Calculated properties

At the r²SCAN with HSE06 band edges level, the Li_Mg defect in β-Mg2SiO4 (position 4a, x/a = 0, y/b = 0, z/c = 0) (remark: further charges may be stable) shows a full width at half maximum of the emission band at 300 K for electron capture at charge 0 of 0.81 eV.

At the r2SCAN level, the (131) surface of intermetallic NdNiGa2 (Cmmm, No. 65) (Ni termination above Ga) shows a Ni surface-atom displacement along the outward normal, referenced to the slab center of -0.45 Å.

According to r²SCAN with HSE06 band edges, the Al_Mg defect in Mg2Zn3SeS4 (I-4m2, No. 119) has a trap level Et − Ev (0/1+) of 3.48 eV and a trap depth Ec − Et (0/1+) of 0.05 eV.

According to r2SCAN, the (110) surface of HgCd2O3 (mercury cadmium oxide) (Imm2, No. 44) (half a layer of O termination above Cd, O and Cd and, on the other side, half a layer of O termination above Hg) has a mean surface energy γ of 0.82 J/m² and an average isotropic surface stress (positive = tensile) of 0.0 N/m.